First-principles data

RhPdCuAl [No. 216], ε_biax = +2% in the (111) plane
functional: DFT-PBEsol
remark: without LO-TO splitting
highest zone-center phonon frequency: 306 cm-1